Simulation summary

P63/mmc MoTe2(0001) on P42/mnm SnO2(100) / r²SCAN+rVV10 with HSE06 band edges / valence offset (film less substrate): 2.90 eV / conduction offset (film less substrate): 1.26 eV
SrTiO$_3$(100) covered by ThOS(001), coincidence cell 2 / r²SCAN+rVV10 with HSE06 band edges / valence offset (film less substrate): 0.962 eV / conduction offset (film less substrate): -0.526 eV